Simulation summary

Ga2TeSe in No. 164, atomically thin sheet, 1-layer; r2SCAN+D3(BJ); electron effective mass 0.17 m_e
tin triphosphide (SnP3) in No. 166, neutral Sn monovacancy (V(Sn)), Sn-rich case, periodic cell with 32 atoms; PET-OMat-S (machine-learned potential); formation energy 1.11 eV
Cu in Fm-3m, neutral Cu vacancy, 27-atom cell, from the pure elements; RPBE (remark: doubtful: it includes the strain energy of another functional's geometry); formation energy 0.90 eV [experiment: Cu (Fm-3m): vacancy formation energy 1.14 eV (quenching into water)]
rutile VO2 in P42/mnm, (001) surface, 7.1 Å film; LDA; work function 5.13 eV [experiment: VO2 (P21/c): work function 4.81 eV]